## adsorbate-free Mo(110), surface Mo atom (bonded to 10 Mo, and to Cl of the adsorbate; level with the adsorbate-free surface's top heavy atom; one of 7 alike) beside reacted SiCl4 (split into ClSi (on Mo) and 3 × Cl (on Mo)), adsorbed at a surface density of 0.89 × 10¹⁴ per cm²
PBEsol ΔSCF on r2SCAN+rVV10 geometries results
remark: its lab check passed, but had no case like this; other products may be lower
binding energy of the Mo 3d5/2 photoemission line (zero at the Fermi level, calibrated using one measured line): 227.70 eV
Mo 3d5/2 chemical shift referenced to the substrate's own Mo 3d5/2 line: -0.19 eV